| formula | symmetry | case | method | density of states within about 0.4 eV of the Fermi level [states/eV per atom] |
|---|---|---|---|---|
| ordered Hf$_{2.5}$Zr$_{0.5}$C$_{2}$N | P3m1 | P dopant on a C site (P$_{\mathrm{C}}$) (site 1 of 4), 1 out of 16 | DFT (PBEsol) | 0.196 |
| Ta2As3P | C2/m | Pb substituting for As (8-fold site), 1 in 18 | r2SCAN+SOC | 0.198 |
| AgCu2O4 | P-1 | - | DFT (r2SCAN) | 0.432 |
| Ag5 Ba6 Ga1 | C2/m | neutral vacancy on the Ag sublattice (V$_{\mathrm{Ag}}$) (site 1 of 3), 24-atom supercell | DFT (PBEsol) | 0.812 |
| Co1 La6 Rh1 | R$\bar{3}$ | - | DFT (r2SCAN) | 1.115 |
| Hf1 Pt6 Sc1 | P4/mmm | - | DFT (PBEsol) | 0.441 |
| Hf1 S4 Sb1 | - | F dopant on a S site (F$_{\mathrm{S}}$) (next to 2 Hf and 1 Sb) in a sheet, 1 out of 24 | DFT (r2SCAN) | 0.225 |
| ordered HfS$_{1.75}$Te$_{0.25}$ | Pm | Sb dopant on a Te site (Sb$_{\mathrm{Te}}$), 1 out of 4 | rVV10 | 0.161 |
| BaAu2InBi | I-4m2 | Cd substituting for In, 1 in 5 | optPBE-vdW | 0.510 |
| Co1 Si1 V1 | P6$_{3}$mc | - | DFT (PBEsol) | 0.626 |
| Ag1 Cu4 Pd1 Sn2 | Pm | - | DFT (PBEsol) | 0.309 |
| AuNiBi | F-43m | - | DFT (PBEsol) | 0.508 |